Calculated properties

[BEEF-vdW] Pt7Al in Fm-3m, #225, mercury substitutional on aluminum, 1 out of 4: substitution energy = 2.53 eV
[BEEF-vdW] Y3Zn4Al7 in C2/m, #12, gallium substitutional on zinc (9-fold site), 1 out of 12 (remark: doubtful: it includes the strain energy of another functional's geometry): substitution energy = -0.10 eV